tetragonal MgZrNi2Sb2 (space group I-42d, tetragonal) by r2SCAN meta-GGA (remark: without LO-TO splitting) → maximum zone-center phonon frequency (no LO-TO splitting) 259 cm-1